At the DD-PBE0 on HSE06 geometries level, interstitial F next to interstitial F in 4H-SiC [P63mc] (4H polytype, charge -1, spin 1/2, about Cs symmetry, nucleus: C with 4 Si at 1.85 to 1.89 Å, 2.7 Å from the atom with the most spin) (remark: this charge is never the stable one) shows an isotropic HFCC for ¹³C of 9.05 MHz, a ¹³C anisotropic hyperfine parameter b (A∥ = a + 2b) of 1.81 MHz and a Voronoi atomic spin population ρ of 0.015 electrons.